DFT results

EAM (force field) gives trigonal Cu₂Fe₃ in P3̄m1, trigonal an elastic constant C44 of 7.77 GPa, a Poisson's ratio (Hill average) of 0.433, a longitudinal speed of sound in a polycrystal of 4.747 km/s, a transverse speed of sound in a polycrystal of 1.630 km/s and an elastic Debye temperature of 229.1 K.

r2SCAN+rVV10 gives tetragonal Al₂FeIr₂MnTi₂ in P4̄m2, tetragonal (remark: doubtful) an elastic constant C44 of 137.5 GPa, an orbital moment of the most magnetic element of 0.055 μB, a Poisson's ratio (Hill average) of 0.312, a longitudinal speed of sound in a polycrystal of 5.233 km/s, a transverse speed of sound in a polycrystal of 2.736 km/s and an elastic Debye temperature of 379.8 K.

GGA-PBEsol predicts that trigonal HgS₂SeZn₂ in P3m1, trigonal has an elastic constant C44 of 20.49 GPa, a Poisson's ratio (Hill average) of 0.340, a longitudinal speed of sound in a polycrystal of 4.029 km/s, a transverse speed of sound in a polycrystal of 1.983 km/s and an elastic Debye temperature of 236.0 K.

SevenNet-l3i5 (machine-learned potential) predicts that La4CuAg2Ga in R-3m has an elastic constant C44 of 12.70 GPa, a Poisson's ratio (Hill average) of 0.370, a longitudinal speed of sound in a polycrystal of 3.058 km/s, a transverse speed of sound in a polycrystal of 1.388 km/s and an elastic Debye temperature of 155.4 K.

PET-OMat-S (machine-learned potential) predicts that Ta2MnNi in P4/mmm has an elastic constant C44 of 58.23 GPa, a Poisson's ratio (Hill average) of 0.381, a longitudinal speed of sound in a polycrystal of 4.633 km/s, a transverse speed of sound in a polycrystal of 2.029 km/s and an elastic Debye temperature of 280.0 K.

SevenNet-l3i5 (machine-learned potential) gives tetragonal CoRh₆Ta in P4/mmm, tetragonal an elastic constant C44 of 109.9 GPa, a Poisson's ratio (Hill average) of 0.351, a longitudinal speed of sound in a polycrystal of 5.266 km/s, a transverse speed of sound in a polycrystal of 2.521 km/s and an elastic Debye temperature of 348.0 K.

SevenNet-l3i5 (machine-learned potential) gives tetragonal Co₂Fe₂Ga₂NiRh in P4̄m2, tetragonal an elastic constant C44 of 74.99 GPa, a Poisson's ratio (Hill average) of 0.420, a longitudinal speed of sound in a polycrystal of 5.133 km/s, a transverse speed of sound in a polycrystal of 1.903 km/s and an elastic Debye temperature of 277.5 K.

MACE-MPA-0 (machine-learned potential) gives tetragonal AgIn₃Sb₂Se₂ in P4̄m2, tetragonal an elastic constant C44 of 19.42 GPa, a Poisson's ratio (Hill average) of 0.348, a longitudinal speed of sound in a polycrystal of 3.292 km/s, a transverse speed of sound in a polycrystal of 1.590 km/s and an elastic Debye temperature of 166.5 K.